DFT results

Formula	System	Functional	Remark	Result
fragmentation of adsorbed SiH2Cl2 into adsorbed SiH2Cl and one chlorine adatom on the Si-terminated (112) face of tetragonal WSi2 with silicon predeposited at an areal density of 14.5 atoms/nm²	surface cell area 1.24 nm²	r2SCAN+rVV10//rev-vdW-DF2	the same calculation in rev-vdW-DF2 missed its lab check on clean surfaces' barriers; the surface itself rearranges; the layer rearranges into a lower form than its reference; an adsorbed state may be short-lived; the search may have missed a lower arrangement of the layer	activation barrier from the adsorbed reactant 0.58 eV
reaction SiH3N(CH3)2* → N(CH3)2* + SiH3* on Si-terminated tetragonal MoSi2(112) precovered with 3.6 (Cp) per nm²	surface cell area 1.65 nm²	RPBE//rev-vdW-DF2	the layer rearranges into a higher form than its reference, and a lower one may exist; the search may have missed a lower arrangement of the layer; the reactant is unbound in this method, so this means little	activation barrier from the adsorbed reactant 2.53 eV
the reaction SiHCl3* → SiCl3* + H* on Si-terminated CoSi2(111) precovered with 2.7 Me-amd per nm²	1.49 nm² cell, Me-amd: N,N'-dimethylacetamidinate	RPBE//rev-vdW-DF2	the layer has a lower arrangement that the search missed; the barrier may be too low, as DFT didn't follow the whole path; the reactant is unbound in this method, so this means little	activation barrier from the adsorbed reactant 1.00 eV
HI* dissociation into H* and I* on Cl-covered Rh(111) (7.0 Cl atoms nm⁻²)	surface cell area 1.01 nm²	optB88-vdW//rev-vdW-DF2	the same calculation in rev-vdW-DF2 missed its lab check on clean surfaces' barriers; an adsorbed state may be short-lived	activation barrier from the adsorbed reactant 0.22 eV
elementary step Al(CH3)2Cl* → Al(CH3)2* + Cl* on IrAl(110) (Al/Ir termination, Ir precoverage 15.6 nm⁻²)	surface cell area 1.02 nm²	rev-vdW-DF2	this method missed its lab check on clean surfaces' barriers; a bond is so stretched that an adsorbate may be little more than its pieces; an adsorbed state may be short-lived; it may split as it lands; the barrier may be far too high, as the path may not begin at the reactant's lowest pose	activation barrier from the adsorbed reactant 0.42 eV
the reaction Al(acac)Cl2* → AlCl2* + acac* on Al-terminated NiAl(100)	acac: acetylacetonate	rev-vdW-DF2	this method missed its lab check; an adsorbate has partly split; DFT didn't follow the whole path	activation barrier from the adsorbed reactant 0.89 eV
CH2CCHNH* → CH2CCHN* + H* step on the (101) face of Al/Cu-terminated θ-CuAl2	-	r2SCAN+rVV10//rev-vdW-DF2	the same calculation in rev-vdW-DF2 missed its lab check	activation barrier from the adsorbed reactant 1.98 eV
reaction MoH2(EtCp)2* → MoH(EtCp)2* + H* on Mo(110) precovered with 9.1 O per nm²	surface cell area 1.75 nm²	rev-vdW-DF2	this method missed its lab check on clean surfaces' barriers; an adsorbate's ring lies on the surface, and has nearly left its metal	activation barrier from the adsorbed reactant 0.25 eV
reaction Al(CH3CH(CH2)CH3)2(MeCp)* → Al(CH3CH(CH2)CH3)(MeCp)* + CH3CH(CH2)CH3* on Al-terminated D023-ZrAl3(110)	-	RPBE//rev-vdW-DF2	the reactant is unbound in this method, so this means little	activation barrier from the adsorbed reactant 0.09 eV
the reaction Ti(NH2)Cp2* → TiCp2* + NH2* on N/Ti-terminated TiN(100)	-	RPBE//rev-vdW-DF2	-	activation barrier from the adsorbed reactant 1.49 eV
the reaction Al(acac)Cl* → Al(acac)* + Cl* on Al/Cu-terminated η2-CuAl(001) (axes b < c < a)	acac: acetylacetonate	r2SCAN+rVV10//rev-vdW-DF2	the same calculation in rev-vdW-DF2 missed its lab check	activation barrier from the adsorbed reactant 0.89 eV
the reaction Hf(NH)Br4* → Hf(NH)Br3* + Br* on Hf/N-terminated HfN(100)	-	optB88-vdW//rev-vdW-DF2	the same calculation in rev-vdW-DF2 missed its lab check	activation barrier from the adsorbed reactant 0.37 eV
SiH3CH3(ads) → SiH2CH3(ads) + H(ads) on TaSi2(10-12) (Si termination, Si precoverage 11.8 nm⁻²)	surface cell area 1.53 nm²	optB88-vdW//rev-vdW-DF2	the same calculation in rev-vdW-DF2 missed its lab check on clean surfaces' barriers	activation barrier from the adsorbed reactant 0.66 eV; reverse activation barrier from the separately adsorbed products 1.76 eV; energy of the transition state relative to the gas-phase reactant 0.18 eV
reaction Ir(MeCp)(chd)* → Ir(cyclo[C(CH2)CHCHCHCH])(chd)* + H* on Ir(111) precovered with 5.6 CO per nm²	1.61 nm² cell, chd: 1,3-cyclohexadiene	optB88-vdW//rev-vdW-DF2	the same calculation in rev-vdW-DF2 missed its lab check on clean surfaces' barriers; includes a transfer of charge that depends on the cell, and is probably overstated	activation barrier from the adsorbed reactant 0.84 eV
H elimination from adsorbed SiH3N(CH3)2 to adsorbed SiH2N(CH3)2 on Si-terminated IrSi(011) (lattice axes b < a < c) carrying 7.6 Cl/nm²	surface cell area 1.57 nm²	optB88-vdW//rev-vdW-DF2	the same calculation in rev-vdW-DF2 missed its lab check on clean surfaces' barriers; it may split as it lands; the layer rearranges into a higher form than its reference, and a lower one may exist	activation barrier from the adsorbed reactant 0.63 eV
the reaction AlClF* → AlCl* + F* on Al/Ru-terminated RuAl(110)	-	rev-vdW-DF2	this method missed its lab check	activation barrier from the adsorbed reactant 0.59 eV